Computed values

scandium orthophosphate in Cmcm, No. 63 | DFT-HSE06 (remark: doubtful) | mh* (harmonic average over directions): 1.799 m₀
YbBiO₄ in I4₁/amd, No. 141, using the YbVO₄ cell parameters | DFT-PBEsol (remark: 4f levels left out) | mh* (harmonic average over directions): 0.261 m₀
C₆N₆O₃ in P2₁, No. 4, +2.25% isotropic strain within the (001) plane | r²SCAN+rVV10 (remark: doubtful) | mh* (harmonic average over directions): 4.457 m₀
SnSiO₄ in R3m, No. 160 | OFR2 | mh* (harmonic average over directions): 3.032 m₀
sinoite (disilicon dinitride oxide), under +2.4% shear between [100] and [010] | LAK | mh* (harmonic average over directions): 2.373 m₀
PbCd₃SeTe₃ in Pmm2, No. 25, +1% isotropic strain within the (001) plane | DFT-r2SCAN (remark: doubtful) | mh* (harmonic average over directions): 0.830 m₀
LaCN₂Cl in P2₁/m, No. 11 | vdW-DF (remark: doubtful) | mh* (harmonic average over directions): 4.000 m₀
LiCdSeH in R3̄m, No. 166, using the LiZnSeH cell parameters | TASK | mh* (harmonic average over directions): 0.702 m₀
α-nickel molybdate, (001) biaxial strain, ε∥ = +2.4%, ε⊥ = 0 | DFT-PBEsol (remark: doubtful) | mh* (harmonic average over directions): 3.728 m₀
Ge3Si3N8 in C2, on the lattice of Sn3Si3N8 | DFT-PBEsol (remark: doubtful) | mh* (harmonic average over directions): 1.428 m₀
CH₄N₂Se in P4̄2₁m, No. 113, (001) biaxial strain, ε∥ = +3%, ε⊥ = 0 | HSE06+D3 (remark: doubtful) | mh* (harmonic average over directions): 2.399 m₀
C₃H₃BrN₂O₃ in P2₁/m, No. 11, (001) biaxial strain, ε∥ = +1%, ε⊥ = 0 | DFT (LDA) (remark: doubtful) | mh* (harmonic average over directions): 2.996 m₀
yttrium pyrogermanate in C2/c, No. 15 | DFT (LDA) | mh* (harmonic average over directions): 2.216 m₀
Li10SiP2Se12 in P42mc, -1% uniaxial strain along [100] | DFT-r2SCAN (remark: doubtful) | mh* (harmonic average over directions): 2.781 m₀
W2MoSe6 in P-6m2 | SCAN | mh* (harmonic average over directions): 0.992 m₀
Mg₂GaVO₆ in R3, No. 146, using the Mg₂InVO₆ cell parameters | WC | mh* (harmonic average over directions): 1.606 m₀
magnesium zirconate in P4mm, No. 99 | WC (remark: doubtful) | mh* (harmonic average over directions): 1.579 m₀
CsRbReO₄ in I4̄, No. 82 | r²SCAN+rVV10 (remark: doubtful) | mh* (harmonic average over directions): 8.136 m₀
C₁₆H₁₂N₂O₈PtS₄ in P1̄, No. 2, P = 8 GPa | DFT (LDA) (remark: doubtful) | mh* (harmonic average over directions): 5.045 m₀
antimony oxybromide in P4/nmm, No. 129 | vdW-DF2 | mh* (harmonic average over directions): 1.123 m₀
C₆H₁₀S₂ in P2₁/c, No. 14, +0.75% isotropic strain within the (001) plane | rVV10 | mh* (harmonic average over directions): 1.411 m₀ | strain energy: 0.055 meV/atom | direction-averaged in-plane stress σip (positive for tension): 0.118 GPa
Ba9Te2SeC9 in P-62m | DFT-r2SCAN | mh* (harmonic average over directions): 1.651 m₀
CuFeBr2I2 in P1, -1% biaxial strain in the (010) plane | DFT-r2SCAN (remark: doubtful) | mh* (harmonic average over directions): 1.833 m₀
Sn2ZrPbO6 in P4mm | DFT-PBEsol (remark: doubtful) | mh* (harmonic average over directions): 0.735 m₀
NaGaCr2O8 in C2/m, +3.6% biaxial strain in the (100) plane | DFT-PBEsol (remark: doubtful) | mh* (harmonic average over directions): 2.103 m₀
LaClAt2 in R3m | rev-vdW-DF2 | mh* (harmonic average over directions): 0.481 m₀
FePb2C6P6 in P-3 | mBEEF (remark: doubtful) | mh* (harmonic average over directions): 0.913 m₀
MgK₂SnS₄ in P4̄2m, No. 111, using the MgAg₂SnS₄ cell parameters | DFT-r2SCAN (remark: doubtful) | mh* (harmonic average over directions): 2.080 m₀
C₄O₂Se₄ in P2₁/c, No. 14 | r²SCAN+D3(BJ) | mh* (harmonic average over directions): 3.105 m₀
BaAl₂ZrO₆ in R32, No. 155, P = 6 GPa | DFT-r2SCAN | mh* (harmonic average over directions): 1.018 m₀
Cs2KRbMg2Cd2Sb4 in Fmm2, +1.2% uniaxial strain along [100] | DFT-r2SCAN | mh* (harmonic average over directions): 0.419 m₀ | strain energy: 0.676 meV/atom | σ (uniaxial, tension positive): 0.506 GPa
KFeSe₂ in C2/c, No. 15, -1.5% isotropic strain within the (001) plane | DFT-r2SCAN | mh* (harmonic average over directions): 1.024 m₀ | highest spin moment of any atom: 3.367 μ_B | strain energy: 1.713 meV/atom | direction-averaged in-plane stress σip (positive for tension): -0.603 GPa [expt.: unstrained KFeSe2 (C2/c): ordered moment 3 μB (for Fe, moment perpendicular to chain)]